First-principles data

compound	symmetry	system	functional	net magnetic moment μ [μ_B/atom]
tetragonal Sr2RuCuO6	I4/m, tetragonal	(100) surface, thickness t = 7.9 Å	DFT-r2SCAN	0.23
orthorhombic V6Co5Ir	Immm, orthorhombic	-	DFT-PBEsol	0.88